Calculated properties

When aluminum magnesium oxide glass (Al$_{0.51}$Mg$_{0.49}$O$_{1.255}$) is calculated with r2SCAN+rVV10 (remark: a learned potential made the glass), the mean Born charge (Al) is 2.59 e, the mean Born charge (Mg) is 1.99 e and the mean Born charge (O) is -1.83 e.